Ge5C (space group P-62m, No. 189), neutral C-on-Ge antisite defect (next to 1 C), simulation box of 36 atoms | DFT (PBE) | average outward displacement of the defect's nearest neighbors -0.342 Å | maximum host-atom displacement 0.365 Å
ordered MgSe0.4Te0.6 (space group C2/m, No. 12), neutral Mg vacancy defect (site 3 of 3), simulation box of 40 atoms | r2SCAN meta-GGA | average outward displacement of the defect's nearest neighbors 0.068 Å | maximum host-atom displacement 0.123 Å
WNbSSe3 (space group P3m1, No. 156), neutral Se-on-S antisite defect, simulation box of 24 atoms | r2SCAN+D3(BJ) | average outward displacement of the defect's nearest neighbors 0.080 Å | maximum host-atom displacement 0.091 Å
ordered Hf0.5Ti0.5O2 (space group Pmc21, No. 26), neutral Hf vacancy defect, simulation box of 24 atoms | r2SCAN meta-GGA | average outward displacement of the defect's nearest neighbors -0.315 Å | maximum host-atom displacement 2.685 Å
Nb6BiSb (space group Pm-3), neutral Nb-on-Sb antisite, 32-atom cell | r2SCAN meta-GGA | average outward displacement of the defect's nearest neighbors -0.017 Å | maximum host-atom displacement 0.021 Å
wurtzite boron phosphide, neutral B-on-P antisite defect, simulation box of 48 atoms | DFT (PBEsol) | average outward displacement of the defect's nearest neighbors -0.144 Å | maximum host-atom displacement 0.145 Å
WTaN2 (space group P3m1, No. 156), neutral N vacancy defect (next to 3 Ta and 1 W), 32-atom supercell at +0.8% (0001) epitaxial strain | DFT (PBE) | average outward displacement of the defect's nearest neighbors 0.184 Å | maximum host-atom displacement 0.837 Å
matlockite-type BaFI, neutral F vacancy defect, simulation box of 24 atoms | DFT (PBEsol) | average outward displacement of the defect's nearest neighbors 0.052 Å | maximum host-atom displacement 0.053 Å
VTiHf2O8 (space group P1, No. 1), neutral O vacancy defect (next to 2 Hf and 1 V), simulation box of 36 atoms | r2SCAN meta-GGA | average outward displacement of the defect's nearest neighbors 0.004 Å | maximum host-atom displacement 0.230 Å
ordered HgS0.5Se0.5 (space group P3m1, No. 156), neutral Hg vacancy defect (next to 1 S and 3 Se), simulation box of 36 atoms | DFT (PBE) | average outward displacement of the defect's nearest neighbors -0.239 Å | maximum host-atom displacement 0.265 Å
ScIn2AlN4 (space group Cmmm), neutral In-on-Al antisite, 32-atom cell | DFT (PBEsol) | average outward displacement of the defect's nearest neighbors 0.120 Å | maximum host-atom displacement 0.171 Å
aktashite (Hg3Cu6As4S12), neutral As vacancy defect (site 2 of 2), simulation box of 25 atoms | DFT (PBEsol) | average outward displacement of the defect's nearest neighbors -0.095 Å | maximum host-atom displacement 0.237 Å